Calculated properties

Calculations on the etch step F2(g) → 2 F (together on the site's own Ge), with the surface's Ge-Ge (the named bond) and Ge-F parted, and Ge-F formed (the first reaction of F2 near the Ge-Ge back bond of (*Ge)(*GeH)2GeF) on Ge(110), with one H on each top Ge atom (1.36 nm² cell) with r²SCAN+rVV10 (remark: this method missed its lab check on barriers; another bond may react more easily; no saddle was found) yield an activation barrier with respect to the path's initial configuration of 0.00 eV.
Calculations on the etch step SF4(g) → F (on 1 Si) + SF3 (on 1 Si) (SF4 breaking its S-F bond) on clean Si(111) (2×2) surface with adatoms and rest atoms (A = 1.54 nm² per surface cell) with HSE06-D3(BJ)//r²SCAN+rVV10 (remark: not checked against measurements) yield an activation barrier relative to the adsorbed state of 0.21 eV, an energy of the transition state relative to the isolated reactants of -0.25 eV and a backward reaction barrier of 3.67 eV.
Calculations on the etch step (*Ge)2SiCl2 + Cl(g) → (*Ge)SiCl3 + *Ge• (Cl• breaking the Si-Ge back bond, from the Si side; once the site has reacted with 1 Cl2) on Si0.5Ge0.5(100)-(2×1), with one Cl on each dimer atom (at a site where one Si atom starts bonded to Cl at 2.03, Cl at 2.09, Ge at 2.37, Ge at 2.43 Å, 1.22 nm² cell) with rev-vdW-DF2//r²SCAN+rVV10 (remark: r2SCAN+rVV10 missed its lab check on barriers; a higher saddle may lie on the way; includes the strain of a crowded layer; one random arrangement of the alloy; semilocal DFT tends to lower or remove radicals' barriers; the path was followed in a higher electronic state; the saddle covers only a later part of the step; the saddle may be that of another motion) yield an activation barrier relative to the adsorbed state of 0.02 eV.
With RPBE//r²SCAN+rVV10, we obtain for the ligand transfer F* + SiCl4 → Cl* + SiFCl3, which hands Cl to a top Ga atom (originally bonded to 3 N and 3 F) on GaN(0001), with three F for every four top Ga atoms (1.40 nm² cell) (remark: r2SCAN+rVV10 missed its lab check on barriers; a higher saddle may lie on the way; a lower path may exist; other bonds change too; the polar slab has an unscreened field) an activation energy barrier, intermediate as reference of 0.27 eV, an energy of the transition state relative to the isolated reactants of 0.91 eV, an Ea,rev (from the adsorbed products) of 0.96 eV and an Ea,overall (largest rise from any state to a later one, incl. desorption) of 0.91 eV.
Calculations on the etch step (*O)SiF3 + HF(g) + H2O(g) → *OH + H2O(g) + SiF4(g) (HF breaking the last Si-O back bond, with H2O as the proton's relay; once the site has reacted with 2 HF) on amorphous SiO2 with 4.1 F per nm² (at the Si that starts bonded to F at 1.56, F at 1.57, F at 1.57 and O at 1.60 Å, whose 1.60 Å bond breaks, 1.45 nm² cell) with HSE06-D3(BJ)//r²SCAN+rVV10 with a ωB97M-V cluster correction (remark: r2SCAN+rVV10 missed its lab check on barriers; a higher saddle may lie on the way; one patch of a glass that a learned potential made; one site of one small amorphous model; the saddle covers only part of the step; the saddle may be that of another motion; the surface is metastable, as it has a lower form) yield an activation barrier relative to the adsorbed reactants of 0.89 eV, an E(TS) − E(separated reactants) of -0.18 eV, a reverse barrier height measured from the adsorbed product state of 0.66 eV and an effective activation energy Ea,eff (largest rise from any state to any subsequent state, desorption included) of 1.09 eV.
With rev-vdW-DF2//r²SCAN+rVV10, we obtain for the reaction OMe* → O* + CH3* (ligand's decomposition on a metal; following MeOH → OMe* + H) on bare Ir(111) surface (lateral cell area of 1.02 nm²) (remark: not checked against measurements) a barrier height with respect to the start of the path of 1.36 eV and a backward reaction barrier of 1.54 eV.
Calculations on the etch step *W + *OH + HBr(g) → *W-Br + H2O(g) (HBr turning OH into H2O; once the site has reacted with 1 HBr) on W(110) surface with a (2×1) O overlayer at 0.5 ML occupying threefold hollow sites (A = 1.13 nm² per surface cell) with rev-vdW-DF2//r²SCAN+rVV10 (remark: not checked against measurements; a barrierless path may exist; a higher saddle may lie on the way; a lower path may exist; other bonds change too; the saddle covers only a later part of the step; the saddle covers only part of the step) yield an activation barrier relative to the adsorbed state of 0.31 eV, an energy of the transition state relative to the isolated reactants of -0.18 eV, an Ea,rev (from the adsorbed products) of 0.97 eV and an Ea,overall (largest rise from any state to a later one, incl. desorption) of 0.59 eV.
With PBE0-D3(BJ) on r²SCAN+rVV10 geometries, we obtain for the reaction Al-N + NH3 → Al-NH2 + H-N of one molecule with one Al-N bond in amorphous-phase Al₃O₃N (at one bond of length 2.04 Å chosen for a low saddle-point energy, nearest neighbours 1 O and 3 N for the attacked Al and 4 Al for the leaving N (at 107°, 110° and 112° relative to the bond)) (remark: barely checked against measurements; a learned potential made the glass; other bonds change too; probably about 0.2 eV too low, to judge by coupled cluster on molecules; the search is unsure in glasses with a metal; includes the molecule's move from another atom, where it may react more easily; next to no barrier is left with zero-point energy) a ΔE‡ relative to the molecule's lowest minimum beside the bond of 0.07 eV.